{"compound": "Sc4Os3Pb", "space_group": "Im-3m", "method": "DFT (PBEsol)", "formation energy [eV/atom]": -0.3}
{"compound": "K3Tc4O12", "space_group": "Im-3m", "method": "r²SCAN+rVV10", "formation energy [eV/atom]": -1.8}
{"compound": "CoPd2Be15", "space_group": "P3m1", "method": "r2SCAN meta-GGA", "formation energy [eV/atom]": -0.3}
{"compound": "Pd12O6BrCl11", "space_group": "P21", "method": "r2SCAN meta-GGA", "formation energy [eV/atom]": -0.6}
{"compound": "ScSnSbO6", "space_group": "Cmmm", "method": "r2SCAN meta-GGA", "formation energy [eV/atom]": -2.3}
{"compound": "Sc4SiTe3", "space_group": "P2/c", "method": "r2SCAN meta-GGA", "formation energy [eV/atom]": -1.2}
{"compound": "Sb4O5Cl2", "space_group": "P21/c", "method": "r²SCAN+rVV10", "formation energy [eV/atom]": -1.4, "experiment": "formation enthalpy -1451.4 kJ/mol (single crystal, 298 K)"}
{"compound": "K2ZrO3", "space_group": "Cmc21", "method": "HSE06+D3", "formation energy [eV/atom]": -2.6}